Within rev-vdW-DF2//r2SCAN+rVV10, the reaction Ru(acac)2(CO)2 → Ru(acac)2(CO)* + CO (Ru(acac)2(CO)2 = bis(acetylacetonato)dicarbonylruthenium) on AlN(0001) with 3/4 ML NH2 and 1/4 ML NH3 on the top-layer Al atoms (surface cell area 1.00 nm²) (remark: not checked against measurements; the polar slab has an unscreened field) is found to have a final-state energy with products adsorbed, relative to reactants at infinite separation of 0.33 eV, a reaction energy including product desorption, relative to the separated reactants of 0.54 eV and an energy required to desorb the gaseous product of 0.20 eV.
Within rev-vdW-DF2//r2SCAN+rVV10, the reaction Mo(CO)6 → Mo(CO)6* (between the inhibitors) at a full inhibitor layer of ethanol (bound by EtOH → C2H5O* + ½ H2; 6.7 per nm²) on W (110), bare (surface cell area 1.48 nm²) (remark: not checked against measurements; the inhibitors move aside, over an unknown barrier) is found to have a final-state energy with products adsorbed, relative to reactants at infinite separation of -1.01 eV.
Within LDA, tetragonal (P42/nmc) Hf0.5Zr0.5O2 with Tm on 18.8% of the cation sites and compensating vacancies on 4.69% of the O sites (stress-free, one quasi-random Hf13Zr13Tm6O61 cell) (remark: not checked against measurements; nearer to cubic than to tetragonal) is found to have a pseudocubic short-axis length of 5.060 Å, an intermediate-length cell edge in the pseudocubic setting of 5.064 Å and a long-axis lattice parameter of the pseudocubic cell of 5.067 Å.
MoO2Cl2 adsorbed on a full inhibitor layer of ethanol (bound by EtOH + OH* → C2H5O* + H2O; 5.4 per nm²), less one molecule per cell, on amorphous Al2O3 with 7.2 OH per nm² (1.11 nm² cell) was studied in r2SCAN+rVV10 (remark: not checked against measurements; one patch of a glass that a learned potential made; the slab has a lower form), where its molecular adsorption energy (negative if bound) equals -0.95 eV.
H interstitial in 2:3:1 (In:Ga:Zn) amorphous In-Ga-Zn oxide (H in a hydroxyl, charge state q = -1, hydroxyl O attached to Ga at 2.00 Å and to In at 2.14 Å, next O 1.5 Å from this H) was studied in r²SCAN (remark: a learned potential made the glass; this method's wavenumbers just missed their lab check), where its calculated harmonic O-H stretch frequency equals 2605 1/cm, its length of the O–H bond equals 1.022 Å and its Bader net charge on hydrogen equals 0.62 e.
perovskite-type SrTiO3 co-doped on the Ti sublattice with 1 Mg and 2 Nb per 8 formula units (most stable configuration found, fully relaxed, P1 symmetry, pseudocubic a ≤ b ≤ c, clamped single-domain values at 0 K) was studied in r2SCAN+rVV10 with PBEsol's Born charges and ε∞ (remark: this method missed its lab check; a very soft mode makes the permittivity uncertain along one axis; functionals disagree over twofold along one direction; the cell is polar, so this may be a frozen ferroelectric's response; its symmetry isn't settled; omits the quantum motion that keeps real SrTiO3 non-polar), where its smallest eigenvalue of the static dielectric tensor equals 83.2, its intermediate principal component of the diagonalized static dielectric tensor equals 477 and its largest principal static dielectric constant equals 1840.
Within r2SCAN on r2SCAN+rVV10 geometries, a surface Si atom (bonded to 4 Ni, and to O of the adsorbate; 0.1 Å above the adsorbate-free surface's top heavy atom) beside reacted NO (split into N (on Ni and Si) and O (on Si)) on bare NiSi(010), in the setting Pnma, whose b is the shortest axis (coverage 0.89 per nm²) (remark: the thin slab distorts; the surface is metastable, as it has a lower form; other products may be lower) is found to have an atoms-in-molecules (AIM) charge on Si in the ground state of 1.18 e and a Bader charge of Si with the core hole (hole charge included) of 0.50 e.
C at an interstitial site in monoclinic HfO2 [P21/c] (total spin moment of 1 μB in the +3 charge state and 0 μB in the +2 charge state, with a metastable structure in the +3 charge state) was studied in HSE06 (remark: one charge is never the lowest (negative U); the host also self-traps holes; such energies were too low in their lab check), where its vertical absorption energy for exciting a valence band electron to the defect at charge +3 equals 2.44 eV.